Simulation summary

formula & space group & system & method & calculated minimum direct band gap [eV] \\
\hline
tetragonal Pb$_3$SnTi$_2$O$_9$ & P4mm & - & HSE06 & 3.486 \\
monoclinic Y$_2$HfGeO$_7$ & Cm & under an applied pressure of 7.5 GPa & r²SCANh & 3.991 \\
MoW$_3$S$_2$Se$_6$ & - & 2D sheet, strained +3% along both in-plane axes & revPBE & 1.268 \\
delafossite copper indium oxide & - & (0001) in-plane biaxial strain of -3% & PBE & 0.784 \\